Formula & Space group & Functional & Result \\
\hline
Ni2CoF6 & P42/mnm & r²SCAN & volume 11.2 Å³ per atom \\
KSi$_2$N$_3$ & P2$_1$/c & r2SCAN+rVV10 & crystallographic density D$_x$ 3.23 g/cc; formation energy with respect to competing phases 130 meV per atom; cohesive energy of the solid 5.22 eV/atom \\
Sr-Au-Sn compound Sr$_3$Au$_8$Sn$_3$ & Immm & r²SCAN & formation energy per atom -0.54 eV/atom \\
rubidium hafnium telluride Rb$_2$HfTe$_3$ & Cmc2$_1$ & GGA-PBE & volume 43.8 Å³ per atom \\
CsLi4F5 & I41/amd & r2SCAN+rVV10 & volume 11.3 Å³ per atom \\
RhGe$_3$AsP$_2$ & Cm & r²SCAN & volume 18.5 Å³ per atom \\
gamma2′-CdAu & - & r²SCAN & total magnetic moment per atom 0.00 Bohr magnetons per atom \\
MnLi$_2$TeO$_6$ & R3 & GGA-PBE & total magnetic moment per atom 0.30 Bohr magnetons per atom \\